r2SCAN predicts that S-site O in triclinic Ag₂BaSiSTe₃ [P1, No. 1] (1 in 4) has a calculated maximum gap around the Fermi energy of 0.981 eV and a calculated gap between the highest occupied and lowest unoccupied levels of 0.981 eV.
r2SCAN predicts that a neutral C vacancy (site 2 of 3) in rhombohedral Al₂VTi₄C₃ [R3m, No. 160] (40-atom cell) has a mean radial shift ⟨Δr⟩ of the defect's first neighbours (negative if inward) of 0.065 Å and a maximum host-atom displacement of 0.067 Å.
r2SCAN+SOC gives the (100) surface plane of tetragonal SnInMg₂Sr [I4mm, No. 107] (4.7 Å film) a calculated VBM–CBM gap of 0.00 eV.
r2SCAN gives a neutral Zn vacancy in triclinic Al₂ZnSeTe₃ [P1, No. 1] (35-atom cell) (remark: doubtful) a calculated maximum gap around the Fermi energy of 1.842 eV.
HSE06 predicts that the (11-20) surface plane of trigonal Sn₂V₄Nb₃ [P-3m1, No. 164] (9.0 Å film) has a DOS within ~0.2 eV of EF of 0.577 states/eV per atom.
rVV10 predicts that a two-dimensional structure of rhombohedral Y₂GeCl₂ [R-3m, No. 166] (2 layers) has an E_vac − E_CBM of 4.31 eV.
r2SCAN gives a neutral Ge-on-Rh antisite defect (14-fold site) in rhombohedral Rh₃Mg₂Ge₂ [R-3m, No. 166] (28-atom cell) a mean radial shift ⟨Δr⟩ of the defect's first neighbours (negative if inward) of 0.035 Å and a maximum host-atom displacement of 0.157 Å.
AM05 predicts that triclinic CaGe₂O₅ has a calculated maximum gap around the Fermi energy of 2.753 eV and a calculated gap between the highest occupied and lowest unoccupied levels of 2.753 eV.